[r²SCAN] LaCd2SnGe (I4mm), fixed LaAg2SnGe cell: ⟨dNN⟩ = 2.771 angstrom, ⟨d⟩ from the Cd site to its 4 NNs = 2.742 angstrom